DFT results

HSE06, on the structure from r²SCAN gives Gd3Y13O24 (space group P1) an optical permittivity ε_opt of 3.59.

PBEsol+U, on the structure from r²SCAN+rVV10 gives Cd2MnTe3 (space group P3m1) an optical permittivity ε_opt of 8.06.

DFT (r2SCAN) predicts that wurtzite-stannite Cu2CdGeS4 (space group Pmn21) has an optical permittivity ε_opt of 7.85, a lowest optical phonon frequency ω_opt(Γ) of 49 cm⁻¹, a highest optical phonon frequency for q → 0 including the nonanalytic term of 395 cm⁻¹ and a mean infrared-active phonon frequency of 148 cm⁻¹.

r²SCANh predicts that trisodium vanadate (Na3VO4) (space group Pmn21) has an optical permittivity ε_opt of 2.49, a lowest optical phonon frequency ω_opt(Γ) of 91 cm⁻¹ and a highest optical phonon frequency for q → 0 including the nonanalytic term of 921 cm⁻¹.